Computed values

| Formula | System | Method | Remark | Infrared intensity lost (per cell, as that of one line of the same height) [km/mol] |
|---|---|---|---|---|
| amorphous SiO2 with 4.1 OH per nm² | loss peak (mostly the O-H stretch of OH bonded to Si; the lower in wavenumber of 2 such) in the infrared difference spectrum (after less before, reacting groups only, field normal to the surface, 20 cm-1 line width) of the step O-H* + SiPh(OMe)3 → O-SiPh(OMe)2* + MeOH, 1.5 nm² cell | r2SCAN+rVV10 | not checked against measurements; one small patch, and a learned potential made the glass; the product may have lower forms | 5.3 |